Calculated properties

Task: estimate the r2SCAN+rVV10 result for bcc Na (100) grown on wurtzite-derived Mg<sub>2</sub>PN<sub>3</sub> (100) (remark: this method failed a lab check: work of separation).
Answer: work of separation 0.591 J/m^2

Q: What does r2SCAN+rVV10 give for fcc Al (111) grown on rhombohedral Ca<sub>2</sub>PI (0001) (remark: this method failed a lab check: work of separation)?
A: The work of separation is 0.172 J/m^2.

Q: What does r²SCAN give for a Ba<sub>3</sub>Zr/a-HfO<sub>2</sub> stack (remark: a learned potential made the glass; this method failed a lab check: effective work function on HfO₂)?
A: The effective work function is 3.26 eV.

Q: What does r2SCAN+rVV10 give for antifluorite K<sub>2</sub>Te (111) grown on hexagonal Al<sub>5</sub>C<sub>3</sub>N (0001)?
A: The work of separation is 0.283 J/m^2, the shortest nearest-neighbor distance across the interface is 2.92 Å and the interfacial dipole energy is -1.42 eV.

Q: What does r2SCAN+rVV10 give for rhombohedral KLaO<sub>2</sub> (0001) grown on tetragonal MgF<sub>2</sub> (100), fit 3?
A: The work of separation is 0.122 J/m^2, the shortest nearest-neighbor distance across the interface is 2.79 Å and the interfacial dipole energy is -0.585 eV.

Q: What does r2SCAN+rVV10 give for trigonal SrZn<sub>2</sub>P<sub>2</sub> (10-11) grown on tetragonal Ba<sub>2</sub>ZnN<sub>2</sub> (001), fit 2?
A: The work of separation is 1.20 J/m^2, the shortest nearest-neighbor distance across the interface is 2.03 Å and the interfacial dipole energy is 2.44 eV.

Q: What does r2SCAN+rVV10 with HSE06 band edges give for a tetragonal Ti<sub>2</sub>N (210)/cubic ZnS (110) Schottky contact (remark: this method failed a lab check: a barrier's change between two metals on one substrate)?
A: The Φ<sub>Bn</sub> is 1.42 eV and the Φ<sub>Bp</sub> is 1.98 eV.

Task: estimate the r2SCAN+rVV10 result for InSe/BiOBr bilayer.
Answer: adhesion energy 11.0 meV/Å², vertical distance between the layers 3.48 Å and interface dipole potential step 0.0449 eV

Q: What does r2SCAN+rVV10 give for a film of Co (0001) on Na<sub>2</sub>O (111)?
A: The interface distance d<sub>int</sub> is 2.80 Å.

Q: What does r2SCAN+rVV10 with HSE06 band edges give for an AlB2-type ThNi<sub>2</sub> (0001)/cubic CsPbF<sub>3</sub> (100) Schottky contact (remark: this method failed a lab check: a barrier's change between two metals on one substrate)?
A: The Φ<sub>Bn</sub> is 0.955 eV and the Φ<sub>Bp</sub> is 1.81 eV.

Task: estimate the r2SCAN+rVV10 with HSE06 band edges result for P6322 BaAl2O4(0001) on P-3c1 Mg4Nb2O9(0001).
Answer: VBO (BaAl<sub>2</sub>O<sub>4</sub> relative to Mg<sub>4</sub>Nb<sub>2</sub>O<sub>9</sub>) 0.224 eV and CBO (BaAl<sub>2</sub>O<sub>4</sub> relative to Mg<sub>4</sub>Nb<sub>2</sub>O<sub>9</sub>) 0.613 eV

Q: What does r2SCAN+rVV10 give for cubic TiIr<sub>3</sub> (100) grown on orthorhombic Sb<sub>2</sub>S<sub>3</sub> (100) (remark: this method failed a lab check: work of separation)?
A: The work of separation is 2.51 J/m^2.